Computed values

Compound  System  Theory  Remark  Hf 4f7/2 binding energy (referenced to the vacuum level of the adsorbate-free surface, calibrated to one measured line) [eV]
clean monoclinic HfO₂(001) surface  surface Hf atom (bonded to 6 O, and to Cl of the adsorbate; 0.6 Å below the adsorbate-free surface's top heavy atom) beside intact adsorbed MoO2Cl2, surface coverage 0.95 nm⁻²  r2SCAN ΔSCF on r2SCAN+rVV10 geometries  its lab check passed, but had no case like this; the surface is metastable, as it has a lower form; partly dissociated, with a bond stretched by over 18%; its calibration, in a metal, may not carry over; at best metastable, as a reacted form is lower; a bond of the surface opens; less sure for a transition metal in a compound  22.18